DFT results

Formula & Symmetry & Case & Theory & Result \\
\hline
Mn4Fe3Al & R-3m & (02-21) surface & DFT (r2SCAN) & E_surf 1.81 J m⁻² \\
RbHg2In4 & I4/mmm, tetragonal & (411) facet & r2SCAN+rVV10 & E_surf 0.38 J m⁻² \\
gallium metaphosphate & Cc, monoclinic & - & r2SCAN, of the electrons alone, at long wavelengths & birefringence Δn 0.016; index of refraction 1.617 \\
LaTa2Ir2 & I4/mmm & - & DFT (r2SCAN) & magnetic moment per atom 0.00 μB per atom \\